Calculated properties

## monoclinic Ga3AsTe3 (010) (Cm)
r²SCAN+rVV10 results
ionization energy: 5.13 eV

## orthorhombic AgNaGeO3 (120) (P2_12_12_1)
r²SCAN results
ionization energy: 5.76 eV

## Cu2CdGeTe2S2 (C2), (100) surface
r²SCAN results
ionization energy: 4.90 eV

## rhombohedral ordered Ba0.5Sr0.5O (10-14) (R-3m)
r²SCAN+rVV10 results
ionization energy: 3.54 eV